{"formula": "CdAlSbTe", "sg": "R3m", "case": "(11-20) face", "xc": "r2SCAN", "remark": "on (11−20), next to Al and Sb", "H2 dissociation barrier starting from the gas-phase molecule at the DFT level used [eV]": 0.99, "transition state energy E_TS of H2 cleavage (this trial's XC functional) [eV]": 0.99, "dissociative adsorption energy of H2 (adjacent fragments) with the functional used in this run [eV]": 0.23}